DFT (PBEsol) predicts that CeIn3RhZn2 in P-4m2 has a ΔH_f of -0.34 eV/atom.
PET-MAD-S 1.6 (machine-learned potential) predicts that CuLuOsY in F-43m has a ΔH_f of -0.32 eV/atom.
PET-OMat-S (machine-learned potential) predicts that Pb7SSe3Te3 in Cm has a ΔH_f of -0.48 eV/atom.
DFT (LDA) gives CMo2Si in R-3m a ΔH_f of -0.16 eV/atom.